Computed values

Task: estimate the SevenNet-l3i5+D3(BJ) (machine-learned potential) result for triclinic ordered Mg0.2Cd0.4Zn0.4O (P1) (Cm order).
Answer: relative energy vs. Imm2 ordering 6.379 meV atom⁻¹

Task: estimate the HSEsol+SOC result for hexagonal Ba5Ga5Sn (P-6m2).
Answer: calculated electronic band gap 0.00 eV